compound	space group	system	method	remark	result
HfO2	Pca21	Mn at an interstitial site (Mn_i)	HSE06 hybrid DFT	a lower state may be missing; this method missed its lab check on levels	zero phonon line (electron capture at charge +3) 3.66 eV; relaxation energy (electron capture at charge +3) 1.55 eV; mean phonon energy (electron capture at charge +3) 78 meV; lower bound on the Huang Rhys factor (electron capture at charge +3) 19.9; classical barrier to nonradiative capture (electron capture at charge +3) 0.72 eV; emission peak if radiative (electron capture at charge +3) 2.11 eV
2H-MoSe2	P63/mmc	Mn on Mo's site	HSE06 hybrid DFT	this method missed its lab check on levels	zero phonon line (hole capture at charge -1) 0.79 eV; relaxation energy (hole capture at charge -1) 0.06 eV; emission peak if radiative (hole capture at charge -1) 0.73 eV; emission width at 300 K (hole capture at charge -1) 0.13 eV
galena (PbS)	Fm-3m	Nb replacing Pb (NbPb)	HSE06 hybrid DFT	this method missed its lab check on levels	zero phonon line (hole capture at charge +2) 0.55 eV; relaxation energy (hole capture at charge +2) 0.25 eV; mean phonon energy (hole capture at charge +2) 31 meV; lower bound on the Huang Rhys factor (hole capture at charge +2) 7.9; classical barrier to nonradiative capture (hole capture at charge +2) 0.09 eV; emission peak if radiative (hole capture at charge +2) 0.30 eV
rhombohedral LiNbO3	R3c	Sc replacing Li (ScLi)	HSE06 hybrid DFT	-	zero phonon line (hole capture at charge +1) 4.52 eV; relaxation energy (hole capture at charge +1) 0.54 eV; mean phonon energy (hole capture at charge +1) 78 meV; lower bound on the Huang Rhys factor (hole capture at charge +1) 6.9; classical barrier to nonradiative capture (hole capture at charge +1) 7.38 eV; emission peak if radiative (hole capture at charge +1) 3.98 eV
MgAl2O4 spinel	Fd-3m	Mn on Mg's site	HSE06 hybrid DFT	this method missed its lab check on levels	zero phonon line (electron capture at charge +1) 5.14 eV; relaxation energy (electron capture at charge +1) 1.50 eV; mean phonon energy (electron capture at charge +1) 87 meV; lower bound on the Huang Rhys factor (electron capture at charge +1) 17.3; classical barrier to nonradiative capture (electron capture at charge +1) 2.20 eV; emission peak if radiative (electron capture at charge +1) 3.64 eV
cubic CaF2	-	Er replacing Ca (ErCa)	HSE06 hybrid DFT	this method missed its lab check on levels	zero phonon line (hole capture at charge 0) 8.91 eV; relaxation energy (hole capture at charge 0) 1.89 eV; mean phonon energy (hole capture at charge 0) 45 meV; lower bound on the Huang Rhys factor (hole capture at charge 0) 42.0; classical barrier to nonradiative capture (hole capture at charge 0) 6.49 eV; emission peak if radiative (hole capture at charge 0) 7.01 eV
zinc-blende ZnS	F-43m	interstitial Fe	HSE06 hybrid DFT	a lower state may be missing; this method missed its lab check on levels	zero phonon line (electron capture at charge +2) 1.90 eV; relaxation energy (electron capture at charge +2) 0.38 eV; mean phonon energy (electron capture at charge +2) 34 meV; lower bound on the Huang Rhys factor (electron capture at charge +2) 11.2; classical barrier to nonradiative capture (electron capture at charge +2) 1.52 eV; emission peak if radiative (electron capture at charge +2) 1.52 eV
ordered Ga0.25Al0.75P	P-43m	vanadium replacing Ga, chemically ordered alloy	r²SCAN with HSE06 band edges	this method missed its lab check on levels	zero phonon line (electron capture at charge +1) 1.98 eV; relaxation energy (electron capture at charge +1) 0.18 eV; mean phonon energy (electron capture at charge +1) 46 meV; lower bound on the Huang Rhys factor (electron capture at charge +1) 3.8; classical barrier to nonradiative capture (electron capture at charge +1) 4.61 eV; emission width at 300 K (electron capture at charge +1) 0.25 eV
cubic Sc2O3	Ia-3	Ta at an interstitial site (Ta_i)	r²SCAN with HSE06 band edges	a lower state may be missing; an unsure finite-size correction	zero phonon line (electron capture at charge +5) 3.16 eV; relaxation energy (electron capture at charge +5) 0.96 eV; mean phonon energy (electron capture at charge +5) 62 meV; lower bound on the Huang Rhys factor (electron capture at charge +5) 15.4; classical barrier to nonradiative capture (electron capture at charge +5) 1.27 eV; emission width at 300 K (electron capture at charge +5) 0.63 eV
ordered Mg0.5Zn0.5Se	P-4m2	Cu replacing Mg (CuMg), chemically ordered alloy	HSE06 hybrid DFT	this method missed its lab check on levels	zero phonon line (electron capture at charge 0) 1.84 eV; relaxation energy (electron capture at charge 0) 0.25 eV; mean phonon energy (electron capture at charge 0) 28 meV; lower bound on the Huang Rhys factor (electron capture at charge 0) 8.9; classical barrier to nonradiative capture (electron capture at charge 0) 2.53 eV; emission peak if radiative (electron capture at charge 0) 1.59 eV
InAlP2	P-4m2	Ge on P's site	DD-RSH-CAM	this method missed its lab check on levels	zero phonon line (electron capture at charge 0) 1.61 eV; relaxation energy (electron capture at charge 0) 0.30 eV; mean phonon energy (electron capture at charge 0) 29 meV; lower bound on the Huang Rhys factor (electron capture at charge 0) 10.4; classical barrier to nonradiative capture (electron capture at charge 0) 1.40 eV; emission peak if radiative (electron capture at charge 0) 1.30 eV
Al7BN8	Cm	Sr replacing B (SrB), chemically ordered alloy	DD-RSH-CAM	a charge may not be stable; this method missed its lab check on levels	zero phonon line (electron capture at charge 0) 4.63 eV; relaxation energy (electron capture at charge 0) 0.88 eV; mean phonon energy (electron capture at charge 0) 80 meV; lower bound on the Huang Rhys factor (electron capture at charge 0) 11.0; classical barrier to nonradiative capture (electron capture at charge 0) 3.99 eV; emission peak if radiative (electron capture at charge 0) 3.75 eV